{"formula": "Ba6Sb3IBr2", "sg": "C2/m", "xc": "r2SCAN+rVV10", "magnitude of C_Q(Br) [MHz]": 29.4, "highest Br NQR frequency [MHz]": 14.7}
{"formula": "Ag3InAl", "sg": "P2_1/c", "xc": "r2SCAN", "magnitude of C_Q(Al) [MHz]": 1.79, "highest Al NQR frequency [MHz]": 0.494}